## monoclinic WZnSr₂O₆, zinc-on-tungsten antisite (ZnW)
HSE06 results
remark: The perfect crystal gains by a distortion that a defect or a carrier set off in another calculation, so it is probably unstable at 0 K, and these numbers are for the undistorted form
transition level above valence band (-3/-4): 2.14 eV
transition level below conduction band (-3/-4): 2.44 eV